Computed values

a mean-field microkinetic model on RPBE//rev-vdW-DF2 (worse than guessing on published processes) run on thermal ALD of Ru on Ru(0001) using RuCl4 and HCOOH, doses: 10 Pa for 2 s then 100 Pa for 10 s, with 5 s purges (remark: this model missed its lab check; no growth of Ru; that may be false, as this functional puts deposition too far uphill) finished: net Ru growth per cycle (100 °C) = 0.00 atoms/nm², net Ru growth per cycle (200 °C) = 0.00 atoms/nm²